{"compound": "Er2Fe3Al", "space_group": "R-3m", "method": "r2SCAN+DMFT at 600 K with a fixed double counting", "relative change in resistivity for a tenfold reduction in the assumed scattering rate [%]": 16, "κe(600 K) from paramagnetic DMFT [W m-1 K-1]": 13.7}
{"compound": "Ti5VFe4", "space_group": "P4/mmm", "method": "r2SCAN+DMFT at 600 K with a fixed double counting", "relative change in resistivity for a tenfold reduction in the assumed scattering rate [%]": 84}
{"compound": "Zr3TaCo8", "space_group": "R3m", "method": "r2SCAN+DMFT at 600 K with a fixed double counting", "relative change in resistivity for a tenfold reduction in the assumed scattering rate [%]": 78}
{"compound": "MnRuAs", "space_group": "P-62m", "method": "r2SCAN+DMFT at 600 K with a fixed double counting", "relative change in resistivity for a tenfold reduction in the assumed scattering rate [%]": 1, "DMFT power factor in the paramagnetic state at 600 K [μW/(cm K²)]": 0.1, "κe(600 K) from paramagnetic DMFT [W m-1 K-1]": 6.1}
{"compound": "Mn3Cu5", "space_group": "Cmmm", "system": "j: 1.0, double counting: fixed, bands: r2scan, kelvin: 600", "method": "r2SCAN+DMFT at 600 K with J = 1 eV and a fixed double counting", "relative change in resistivity for a tenfold reduction in the assumed scattering rate [%]": 6, "DMFT power factor in the paramagnetic state at 600 K [μW/(cm K²)]": 2.1, "κe(600 K) from paramagnetic DMFT [W m-1 K-1]": 14.2}
{"compound": "MnFe3Al4", "space_group": "I4/mmm", "system": "double counting: fixed, bands: r2scan, kelvin: 600", "method": "r2SCAN+DMFT at 600 K with a fixed double counting", "relative change in resistivity for a tenfold reduction in the assumed scattering rate [%]": 41, "DMFT power factor in the paramagnetic state at 600 K [μW/(cm K²)]": 0.2, "κe(600 K) from paramagnetic DMFT [W m-1 K-1]": 21.2}
{"compound": "DyFe2Al", "space_group": "P-3m1", "method": "r2SCAN+DMFT at 600 K with a fixed double counting", "relative change in resistivity for a tenfold reduction in the assumed scattering rate [%]": 5, "DMFT power factor in the paramagnetic state at 600 K [μW/(cm K²)]": 0.0, "κe(600 K) from paramagnetic DMFT [W m-1 K-1]": 9.5}
{"compound": "FeCoB2", "space_group": "P21/m", "method": "r2SCAN+DMFT at 600 K with a fixed double counting", "relative change in resistivity for a tenfold reduction in the assumed scattering rate [%]": 49}
{"compound": "Fe5Co4Ge", "space_group": "C2/m", "method": "r2SCAN+DMFT at 600 K with a fixed double counting", "relative change in resistivity for a tenfold reduction in the assumed scattering rate [%]": 5, "DMFT power factor in the paramagnetic state at 600 K [μW/(cm K²)]": 0.8, "κe(600 K) from paramagnetic DMFT [W m-1 K-1]": 11.7}
{"compound": "Fe3Ga4", "space_group": "C2/m", "method": "r2SCAN+DMFT at 600 K with a fixed double counting", "relative change in resistivity for a tenfold reduction in the assumed scattering rate [%]": 3, "DMFT power factor in the paramagnetic state at 600 K [μW/(cm K²)]": 0.0, "κe (DMFT, 600 K) [W m-1 K-1]": 7.04}
{"compound": "Mn3Co20B6", "space_group": "Fm-3m", "method": "r2SCAN+DMFT at 600 K with a fixed double counting", "relative change in resistivity for a tenfold reduction in the assumed scattering rate [%]": 9, "DMFT power factor in the paramagnetic state at 600 K [μW/(cm K²)]": 0.0, "κe(600 K) from paramagnetic DMFT [W m-1 K-1]": 15.2}
{"compound": "MnCd", "space_group": "Pm-3m", "method": "r2SCAN+DMFT at 600 K with a fixed double counting", "relative change in resistivity for a tenfold reduction in the assumed scattering rate [%]": 1, "DMFT power factor in the paramagnetic state at 600 K [μW/(cm K²)]": 6.0, "κe(600 K) from paramagnetic DMFT [W m-1 K-1]": 8.7}
{"compound": "HfFeGe", "space_group": "P-62m", "method": "r2SCAN+DMFT at 600 K with a fixed double counting", "relative change in resistivity for a tenfold reduction in the assumed scattering rate [%]": 43, "κe(600 K) from paramagnetic DMFT [W m-1 K-1]": 7.0}
{"compound": "cobalt", "space_group": "Fm-3m", "system": "double counting: fixed, bands: r2scan, kelvin: 600", "method": "r2SCAN+DMFT at 600 K with a fixed double counting", "relative change in resistivity for a tenfold reduction in the assumed scattering rate [%]": 59}
{"compound": "ordered Mg1.5Zn0.5Ni", "space_group": "Fd-3m", "method": "r2SCAN+DMFT at 600 K with a fixed double counting", "relative change in resistivity for a tenfold reduction in the assumed scattering rate [%]": 85}
{"compound": "CrCoSi", "space_group": "Pnma", "method": "r2SCAN+DMFT at 600 K with a fixed double counting", "relative change in resistivity for a tenfold reduction in the assumed scattering rate [%]": 2, "DMFT power factor in the paramagnetic state at 600 K [μW/(cm K²)]": 1.0, "κe(600 K) from paramagnetic DMFT [W m-1 K-1]": 5.9}
{"compound": "Mn2VGa", "space_group": "Fm-3m", "method": "r2SCAN+DMFT at 600 K with a fixed double counting", "relative change in resistivity for a tenfold reduction in the assumed scattering rate [%]": 15, "κe(600 K) from paramagnetic DMFT [W m-1 K-1]": 7.0}
{"compound": "Ca2HoBiMn4O12", "space_group": "Pm", "system": "double counting: fixed, bands: pbesol, kelvin: 600", "method": "PBEsol+DMFT at 600 K with a fixed double counting", "relative change in resistivity for a tenfold reduction in the assumed scattering rate [%]": 8, "DMFT power factor in the paramagnetic state at 600 K [μW/(cm K²)]": 0.5, "κe(600 K) from paramagnetic DMFT [W m-1 K-1]": 2.7}
{"compound": "MnCo2Ga3", "space_group": "P4/mmm", "method": "r2SCAN+DMFT at 600 K with a fixed double counting", "relative change in resistivity for a tenfold reduction in the assumed scattering rate [%]": 14, "DMFT power factor in the paramagnetic state at 600 K [μW/(cm K²)]": 0.0, "κe(600 K) from paramagnetic DMFT [W m-1 K-1]": 10.3}
{"compound": "Fe6Ga2B", "space_group": "Fm-3m", "system": "double counting: fixed, bands: r2scan, kelvin: 600", "method": "r2SCAN+DMFT at 600 K with a fixed double counting", "relative change in resistivity for a tenfold reduction in the assumed scattering rate [%]": 9, "DMFT power factor in the paramagnetic state at 600 K [μW/(cm K²)]": 0.0, "κe(600 K) from paramagnetic DMFT [W m-1 K-1]": 11.6}
{"compound": "SmCoGe", "space_group": "Pnma", "method": "r2SCAN+DMFT at 600 K with a fixed double counting", "relative change in resistivity for a tenfold reduction in the assumed scattering rate [%]": 78}